{"formula": "La4RuAg2", "sg": "C2/m", "xc": "r²SCAN", "dNN(La–Ru) [angstrom]": 2.71, "shortest Ag–Ag distance [angstrom]": 3.14}
{"formula": "Li3TeI", "sg": "P2_1/m, no. 11", "xc": "r2SCAN+rVV10", "dNN(Li–Te) [angstrom]": 2.70, "dNN(Li–I) [angstrom]": 2.77}
{"formula": "zirconium aluminum antimonide Zr5AlSb2", "sg": "I4/mcm, no. 140", "xc": "r²SCAN", "shortest Al–Al distance [angstrom]": 2.77, "shortest Zr–Zr distance [angstrom]": 2.77, "dNN(Zr–Al) [angstrom]": 2.89, "dNN(Zr–Sb) [angstrom]": 2.92}
{"formula": "CdInCrS4", "sg": "Imma", "xc": "r²SCAN", "dNN(Cr–S) [angstrom]": 2.44, "dNN(Cd–S) [angstrom]": 2.51, "dNN(In–S) [angstrom]": 2.59}
{"formula": "calcium platinum gallium arsenide Ca2Pt4Ga3As", "sg": "P-4m2, no. 115", "xc": "r²SCAN", "dNN(Pt–Ga) [angstrom]": 2.46, "dNN(Pt–As) [angstrom]": 2.53, "dNN(Ca–Pt) [angstrom]": 3.20}
{"formula": "YbBO2(OH)", "sg": "P2_1/c, no. 14", "xc": "r²SCAN", "dNN(H–O) [angstrom]": 1.01, "dNN(B–O) [angstrom]": 1.36, "dNN(Yb–O) [angstrom]": 2.33}
{"formula": "YNbON2", "sg": "Pmc21", "xc": "r²SCAN", "dNN(Nb–N) [angstrom]": 1.93, "dNN(Nb–O) [angstrom]": 2.05, "dNN(Y–N) [angstrom]": 2.26, "dNN(Y–O) [angstrom]": 2.28}
{"formula": "intermetallic NiIrPt2", "sg": "Cmmm, no. 65", "xc": "r²SCAN", "dNN(Ni–Ir) [angstrom]": 2.70, "shortest Pt–Pt distance [angstrom]": 2.70}
{"formula": "BaGa2B2O7", "sg": "Cmcm, no. 63", "xc": "r²SCAN", "dNN(B–O) [angstrom]": 1.35, "dNN(Ga–O) [angstrom]": 1.84, "dNN(Ba–O) [angstrom]": 2.73}
{"formula": "intermetallic FeCu4Au5", "sg": "P4/mmm, no. 123", "xc": "r²SCAN", "dNN(Cu–Au) [angstrom]": 2.70, "dNN(Fe–Au) [angstrom]": 2.75}
{"formula": "Rh3PtGa4", "sg": "I4/mmm", "xc": "r²SCAN", "dNN(Rh–Ga) [angstrom]": 2.60, "dNN(Pt–Ga) [angstrom]": 2.64}
{"formula": "Y5Co2Te", "sg": "I4/mcm", "xc": "r²SCAN", "dNN(Y–Co) [angstrom]": 2.88, "dNN(Y–Te) [angstrom]": 3.30}